DFT results

formula & case & theory & remark & product-state length of the new O-Hf bond [Å] \\
\hline
m-HfO2(-111) chlorinated to 9.2 Cl per nm² & ligand transfer Cl* + Sn(acac)2 → acac* + SnCl(acac), which hands acac to a top Hf atom (originally bonded to 4 O and 3 Cl), 1.31 nm² supercell & r2SCAN+rVV10 & a far lower form of the product probably exists; includes the strain of a crowded layer & 2.11 \\